Simulation summary

According to a collision-limit estimate on r2SCAN-D4//PBE0-D3(BJ), the gas-phase reaction Ga(dmap)3 → Ga(dmap)2 + dmap (dmap: 1-dimethylamino-2-propoxo) (remark: not checked against measurements) has a log10 of an upper bound on the high-pressure rate constant in s⁻¹ (200 °C) of -16.9, a log10 of an upper bound on the high-pressure rate constant in s⁻¹ (300 °C) of -10.1 and a log10 of an upper bound on the high-pressure rate constant in s⁻¹ (400 °C) of -5.4.

At the r2SCAN+rVV10 level, the reaction Si-O + H2 → Si-H + H-O of one molecule with one Si-O bond in glassy Si2N2O (at one 1.6 Å bond picked as typical, with the attacked Si bonded to 3 O and 1 N, and the leaving O to 2 Si at an angle of 145° to the bond, at the transition state) (remark: a learned potential made the glass; other bonds change too; the attacked bond doesn't fully break) shows an imaginary wavenumber with the rest of the glass held still of 1113 cm-1, a distance from the attacked Si to the leaving O of 1.81 Å, a distance from the attacked Si to the molecule's attacking H of 1.56 Å, a distance from the molecule's attacking H to the transferred H of 1.15 Å and a distance from the leaving O to the transferred H of 1.15 Å.

At the rev-vdW-DF2 level, cyclo[C(CHCH2)CHCHCHCHCH]_ad + O_ad → cyclo[C(CHCH)CHCHCHCHCH]_ad + OH_ad on the (10-11) surface of Ru (remark: this method missed its lab check) shows an activation barrier from the separately adsorbed reactants of 1.41 eV.

At the rev-vdW-DF2 on r2SCAN+rVV10 geometries level, the reaction Si-CH3 + NH3 → Si-NH2 + CH4 of one molecule with one Si-CH3 bond in Si22C22O33H66 model of organosilicate glass (SiCOH) with a methyl-to-silicon ratio of 1 (mean over 2 typical bonds) (remark: barely checked against measurements; the glass is a bond-switching model; probably about 0.2 eV too low, to judge by coupled cluster on molecules; the molecule may have easier ways to react) shows a transition-state energy (relative to the free gas and the empty glass) of 2.26 eV.

According to DFT (r2SCAN), the point defect Re_{Rh} in Rh [Fm-3m] (remark: the same calculation in PBEsol missed its lab check) has a relaxation volume of 0.8 Å³, a slope of the formation energy with tensile biaxial strain in the (111) plane of -20 meV/% and a slope of the formation energy with tensile strain under uniaxial stress along [100] of -5 meV/%.

At the DFT (r2SCAN) level, an O atom (bonded to 1 In and 2 Ga; 3.47 Å from the defect) at interstitial H (charge -1; as H on metal; nearest metals Zn at 1.7 Å, Zn at 1.7 Å, Ga at 2.8 Å, Zn at 3.4 Å and Ga at 3.5 Å) in non-crystalline InGaZnO4 (remark: not checked against measurements; a learned potential made the glass; usually not the lowest form at this charge; includes a lasting rearrangement of the glass; without the cell's charged background, about 0.2 eV higher per unit of positive charge; with the core hole its sign may differ) shows an initial-state O 1s binding-energy shift (relative to its element's mean in the defect-free film) of -0.04 eV and an initial-state O 1s binding-energy shift (relative to the same atom without the defect) of 0.20 eV.

According to rev-vdW-DF2, the reaction Sc(acac)3* → Sc(acac)2* + acac* on Al/Sc-terminated Al3Sc(111) (acac: acetylacetonate) (remark: this method puts whole depositions too far uphill) has a reaction energy (each species adsorbed separately) of 0.02 eV.

At the PBEsol on HSE06 geometries level, Ni on Hf's site in monoclinic HfO2 [P21/c] (charge +2, spin 1, about C1 symmetry, nucleus: Hf with 7 O at 2.02 to 2.33 Å, 2.33 Å from the atom with the most spin) (remark: a lower, rearranged state exists) shows a net spin on the atom (in its Voronoi cell) of -0.015 electrons.

According to DFT (r2SCAN), a vacancy of N next to interstitial H in wurtzite AlN [P63mc] (charge 0, Cs symmetry, local vibrational mode: the 3rd highest of 3, a bend or wag of H across its bonds to Al and Al) has a harmonic wavenumber of 1065 cm-1.

At the ωB97M-V/SMD//B3LYP-D4 level, the cleavage of the Si–Si bond in the Si cluster model SiH2(OH)-SiH2SiH3 by aqueous OH⁻ (3 further explicit waters, etchant at 1 mol/L, associative path) (remark: this method missed its lab check) shows a Gibbs energy of the reactant complex relative to the separated reactants (25 °C) of -15.5 kJ/mol, a Gibbs energy of the first transition state relative to the separated reactants (Si-O forms, 25 °C) of 31.6 kJ/mol, a Gibbs energy of the first intermediate relative to the separated reactants (adduct, 25 °C) of 10.3 kJ/mol, a Gibbs energy of the second intermediate relative to the separated reactants (with the bond broken and a new group on the center, 25 °C) of -23.8 kJ/mol, a Gibbs energy of the third transition state relative to the separated reactants (H transfer, 25 °C) of -12.3 kJ/mol and a Gibbs energy of the product complex relative to the separated reactants (25 °C) of -107.5 kJ/mol.

At the DFT (r2SCAN) level, oxygen vacancy (V_O) in amorphous indium gallium zinc oxide with In:Ga:Zn = 2:1:1 (mean over O sites bonded to 2 In + 1 Ga) (remark: a learned potential made the glass; not checked against measurements) shows an energy relative to the average O site (charge +2) of 0.06 eV.

According to HSE06 (relaxed in HSE06), an interstitial O2 molecule in amorphous In-Ga-Zn oxide (In:Ga:Zn = 4:2:3) (mean over sites beside voids) (remark: a learned potential made the glass; not checked against measurements, and a related check on crystals missed) has an effective correlation energy U of 0.49 eV.

According to r2SCAN+rVV10, a single HCl molecule on pristine free-standing 2D SiO2 (hexagonal bilayer) (in its well within the opening) has a widening of the opening (mean in-plane move of the nearest atoms away from the guest) of 0.03 Å, a largest displacement of an atom of the sheet of 0.10 Å and a net spin moment of 0.00 μB.

According to r2SCAN+rVV10, SiMe3(NMe2) adsorbed on Si(110), with one H on each top Si atom (coverage 0.80 per nm², intact) has a deformation energy of the surface of 0.00 eV, a deformation energy of the adsorbate of 0.01 eV, an interaction energy of the deformed adsorbate and surface of -0.43 eV and a nonlocal dispersion term of the adsorption energy of -0.32 eV.

According to r2SCAN+rVV10, atomic Cl adsorbed on bare Ta(110) (coverage 0.81 per nm²) has a net Bader charge on the adsorbate of -0.72 e, a work function change on adsorption of -0.13 eV and a magnitude of the adsorbate's Hirshfeld spin moment of 0.00 μB.

At the scalar-relativistic r2SCAN level, the Fe–Sn pair (neutral atoms, isolated) (lowest electronic state found, relative to the separate atoms) (remark: not checked against measurements) shows an interaction energy (0.3 Å apart) of 8232.4 eV, an interaction energy (0.35 Å apart) of 5552.3 eV, an interaction energy (0.4 Å apart) of 3876.0 eV, an interaction energy (0.45 Å apart) of 2799.5 eV, an interaction energy (0.5 Å apart) of 2039.6 eV and an interaction energy (0.6 Å apart) of 1082.4 eV.